Simulation summary

According to DFT (LDA), Li3O6SbZn2 (C2/m) has an a-axis length of 5.189 Å, a lattice parameter b of 8.947 Å, a c of 5.091 Å, a ρ_calc of 5.529 g cm⁻³, an average distance from each atom to its closest neighbor of 2.037 Å and a conventional unit cell angle β of 110.2 deg.

At the DFT-r2SCAN level, indium-site calcium in a sheet of BiInSe3 (under -0.8% of biaxial strain in its plane, 1 in 7) shows a highest spin magnetic moment among all atomic sites of 0.057 Bohr magnetons.

At the DFT-PBEsol level, a neutral sulfur vacancy defect (site 4 of 7) in SZn (Cm) (42-atom cell, Zn-rich) shows a formation enthalpy of 2.05 eV.

According to PBE+D3(BJ), Al4As2InP3 (R3m) has an effective mass of electrons of 0.35 m₀.

According to PBEsol+SOC, a film with its surfaces parallel to the (111) planes of Cd3Pd (about 7 Å thick, with Al for the outermost Cd) has a theoretical bandgap energy of 0.00 eV.

At the DFT-PBEsol level, the (11-20) surface of CoCuSn2 (P-3m1) (8.0 Å film) shows a surface energy γ of 1.35 J/m2.

According to DFT-r2SCAN, hafnium-site molybdenum in cubic Laves phase HfZn2 (1 in 8) has an a-axis length of 7.229 Å, a mean dopant-site bond length (CN = 16) of 2.986 Å and a change in average atomic volume of -1.901 %.

According to DFT-PBEsol, Cd2IP (P3m1) has a Hill shear modulus of 7.36 GPa, a VRH Young's modulus of 20.32 GPa, a second-order elastic constant C11 of 66.88 GPa, a second-order elastic constant C12 of 36.54 GPa, a second-order elastic constant C13 of 9.90 GPa and a second-order elastic constant C33 of 34.40 GPa.

According to DFT-r2SCAN, the C3HfN3Nb2Zr3(10-10) surface (P31m) (14.3 Å film) (remark: doubtful: it includes the strain energy of another functional's geometry) has a surface energy γ of 2.98 J/m2.

At the DFT-PBE level, the L10 FePt(110) surface (P4/mmm) (3.8 Å film) shows a WF of 5.00 eV.

According to DFT-PBEsol, the GeSi3(11-20) surface (P3m1) (3.9 Å film, hydrogen-capped) has a film thickness t between the outermost non-hydrogen atom centers of 1.944 Å and a closest contact distance among atoms other than hydrogen of 2.340 Å.

At the DFT-r2SCAN level, the NiPtSi2(100) surface (Pmn2_1) (3.5 Å film) shows a WF of 4.65 eV.

At the MACE-MPA-0 (machine-learned potential) level, the (010) surface of TaNb2N3 (Amm2) (4.4 Å film) shows a surface energy γ of 2.57 J/m2.

At the DFT-PBEsol level, CHf2N3Zr2 (P-3m1) (remark: without LO-TO splitting) shows a top zone-centre optical mode of 704 1/cm.

According to DFT-PBE, the L12 AuTi3(111) surface (11.6 Å film) has a surface energy γ of 1.78 J/m2.

According to AM05, silicon-site germanium in AsSiTa (P4/nmm) (1 in 8) (remark: doubtful: it includes the strain energy of another functional's geometry) has an energy of substitution of 0.64 eV.

According to DFT-HSE06, the wurtzite AlAs(11-20) surface (P6_3mc) (10.0 Å film) has a theoretical smallest direct gap of 2.418 eV. Experiment gives bulk AlAs (F-43m) a smallest direct gap of 3.13 eV (Γ point).

At the DFT-PBE level, aluminum-site cadmium (6-fold site) in Al2GaInSb4 (P222) (1 in 8) (remark: doubtful: it includes the strain energy of another functional's geometry) shows an energy of substitution of -0.09 eV.

According to DFT-PBEsol, a neutral antimony vacancy defect in zinc-blende AlSb (32-atom cell) (remark: doubtful) has a total spin magnetic moment of the cell of 0.332 Bohr magnetons and a highest spin magnetic moment among all atomic sites of 0.014 Bohr magnetons.

At the WC level, B2V (Cmmm) shows an electronic DOS in a window of about ±0.4 eV centered on the Fermi energy of 0.385 states/eV per atom.

At the DFT-HSE06 level, a sheet of Ge3S2Se3Te shows a theoretical bandgap energy of 0.00 eV.

At the DFT-PBE level, the Al3Cu(111) surface (Pm-3m) (9.1 Å film) (remark: doubtful) shows an electronic DOS in a window of about ±0.2 eV centered on the Fermi energy of 0.393 states/eV per atom.

At the DFT-PBEsol level, O8SiSn3 (Immm) shows a hole effective mass m_h* harmonically averaged over directions of 1.377 m₀ and a formation energy referenced to the P42/mnm phases of SnO2 and SiO2 of 80.16 meV atom⁻¹.

At the DFT (LDA) level, a 2D form of HfSe3TeTi (remark: doubtful) shows a WF of 5.41 eV.